Computed values

HSE gives an O vacancy with added N near the interface of SiO2 on the polar faces of 4H-SiC (depth 0.9 Å from interface 1 into amorphous SiO2, 4H-SiC Si face (0001)) (remark: one site in one model; this method missed its lab check) a (0/-1) charge transition level above the VBM of 4H-SiC of 1.10 eV.
r²SCAN predicts that the recoil ejection of O from the surface of rearranged form of fluorinated β-Ga2O3(010), with terminal F and bridging F (kick 50° from the outward normal at a random open azimuth to the O atom with 3 O-Ga bonds to the surface, 1.75 Å below the highest atom, 1.37 nm² cell at 0 K) (remark: on a coarse k-mesh that may miss the band edges) has a calculated slab Eg before the momentum kick of 3.38 eV.